First-principles data

| compound | space group | case | method | remark | result |
|---|---|---|---|---|---|
| palmierite-type Ba3Nb2O8 | No. 166 | Ta on the Nb site, 1 in 4 | r²SCAN | - | computed largest spacing between adjacent energy levels near the Fermi level 5.264 eV; computed highest occupied to lowest unoccupied eigenvalue gap 5.264 eV |
| manganese (Mn) | No. 223 | (111) surface plane, 4.1 Å film | PBEsol | doubtful | surface energy per unit area 3.22 J/m^2 |
| LuAu3 | No. 59 | - | optPBE-vdW | - | ΔE_f -0.72 eV per atom |
| half-Heusler TiPtGe | - | Cr on the Ge site, 1 in 8 | HSE06 | - | energy of substitution 3.34 eV |
| La2Ni2SbP | P-6m2 | Au substituting for Ni (next to 3 Sb), 1 in 8 | TASK | - | N(E) within ~0.4 eV of E_F 0.474 states/eV per atom |
| MgY2Rh4P3 | C222 | Sb substituting for P (8-fold site), 1 in 9 | r²SCAN | - | unit-cell parameter a 5.572 Å; cell length b 5.577 Å; unit-cell parameter c 10.77 Å; average distance from the impurity site to the 8 nearest atoms 2.781 Å; relative variation of the volume per atom 2.233 % |
| ZrTa2 | No. 194 | Hf on the Ta site (6-fold site), 1 in 24 | r²SCAN | - | N(E) within ~0.4 eV of E_F 1.452 states/eV per atom |
| K3HWOS4 | No. 31 | I on the S site (site 2 of 3), 1 in 16 | HSE06 | - | unit-cell parameter a 9.739 Å; cell length b 6.570 Å; unit-cell parameter c 8.314 Å; average distance from the impurity site to its closest neighbour 2.787 Å; relative variation of the volume per atom 2.831 % |